First-principles data

DFT (PBEsol) predicts that Hf2TiNbN4 in R3m (-1% biaxial strain in the (0001) plane) has a computed band gap of 0.00 eV.
DFT (PBEsol) predicts that HfZrTi2O8 in Cm (-3% uniaxial strain along [010], other dimensions held) has a computed band gap of 3.44 eV.